At the HSE06 level, a neighbouring Re_Mo + O_Te defect pair in a free-standing 2H-MoTe$_2$ monolayer (remark: such sites, shapes and spins missed their lab check) shows a shortest Re–O bond length, charge state 0 of 2.03 Å, a Re Bader charge, charge state 0 of 0.50 e, a shortest O–Re bond length, charge state 0 of 2.03 Å, an O Bader charge, charge state 0 of -1.10 e, a shortest Re–O bond length, charge state -1 of 2.05 Å and a Re Bader charge, charge state -1 of 0.44 e.
At the r²SCAN level, a Re atom occupying a Ga lattice site (ReGa) in alpha-Ga$_2$O$_3$ (R-3c, No. 167) shows a d$_{min}$(Re–O), q = +4 of 1.81 Å, a Re off-site displacement, q = +4 of 0.12 Å, a d$_{min}$(Re–O), q = +3 of 1.80 Å, a Re off-site displacement, q = +3 of 0.10 Å, a d$_{min}$(Re–O), q = +2 of 1.92 Å and a Re off-site displacement, q = +2 of 0.10 Å.
According to DD-RSH-CAM, Re on Al's site in YAG (Y3Al5O12) (Ia-3d) (on the 16a site with 6 O neighbours at a mean 1.92 Å) has a d$_{min}$(Re–O), q = +4 of 1.84 Å, a Re off-site displacement, q = +4 of 0.00 Å, a d$_{min}$(Re–O), q = +3 of 1.88 Å, a Re off-site displacement, q = +3 of 0.00 Å, a d$_{min}$(Re–O), q = +2 of 1.91 Å and a Re off-site displacement, q = +2 of 0.00 Å.
According to HSE06, a Re atom occupying a Sr lattice site (ReSr) in cubic SrTiO$_3$ has a d$_{min}$(Re–O), q = +5 of 1.68 Å, a Re off-site displacement, q = +5 of 0.86 Å, a d$_{min}$(Re–O), q = +4 of 1.68 Å, a Re off-site displacement, q = +4 of 0.82 Å, a d$_{min}$(Re–O), q = +2 of 1.90 Å and a Re off-site displacement, q = +2 of 1.00 Å.
According to DD-RSH-CAM, a Re atom occupying a Hf lattice site (ReHf) in ferroelectric orthorhombic HfO$_2$ has a d$_{min}$(Re–O), q = -5 of 2.04 Å and a Re off-site displacement, q = -5 of 0.99 Å.